aqueous [Cr(C2H3O2)(H2O)5]²⁺, octahedral, quartet, ligand bound by 1 carboxyl O; ligand, in any protonation state: acetate
functional: B3LYP-D4/C-PCM with no outer waters
Cr–O(carboxyl) bond length: 1.920 Å
shortest Cr–O_w bond distance: 1.976 Å
length of the longest chromium–water bond: 2.035 Å